- a free-standing (101) film of 4 cation layers cut from anatase (I41/amd) TiO2, at +2% biaxial strain, bare: HSE06 on r2SCAN+rVV10 geometries (remark: not checked against measurements; these methods wrongly put other TiO2 phases below rutile) energy relative to the bulk rutile (P42/mnm) phase without strain 135.5 meV per cation, energy of the equally strained crystal that it was cut from relative to the bulk rutile (P42/mnm) phase without strain -65.0 meV per cation